DFT results

2H-WS2 (P63/mmc) doped on the S site to F/(F + S) = 6.25% (2.3×10²¹ cm⁻³), bulk layered crystal, periodic array of neutral dopants, at the undoped r2SCAN+rVV10 lattice, site symmetry m, no spin-orbit coupling | HSE06 on r2SCAN+rVV10 geometries (remark: not checked against measurements; another form is close in energy, and other methods may prefer it) | F-projected weight of the conduction-band edge: 2.0 % | conduction band edge spin splitting (minority minus majority): -0.042 eV